Calculated properties

Formula, Space group, Case, Functional, Electron affinity [eV]
RbInBr4, No. 14, "(010) slab, 3.6 Å film", GGA-PBEsol, 3.9